Calculated properties

formula	symmetry	method	bulk modulus (K) [GPa]
Th5Bi3	P63/mcm	r2SCAN+rVV10	73.4
BaSrZn$_{2}$	R3m	r2SCAN+rVV10	15.4
La$_{2}$AuSi$_{2}$	C2/m	r2SCAN meta-GGA	75.0
PbTi4(PO4)6	R-3	r2SCAN meta-GGA	63.9
GaGe$_{2}$Sb	I$\bar{4}$2d	r2SCAN+rVV10	59.7
Sr$_{2}$Rh$_{4}$InSb$_{3}$	P$\bar{4}$m2	r2SCAN meta-GGA	97.6
LaBi$_{2}$O$_{4}$Se	P4/mmm	r2SCAN meta-GGA	54.3
La2Hf2O5Se2	I4/mmm	r2SCAN meta-GGA	109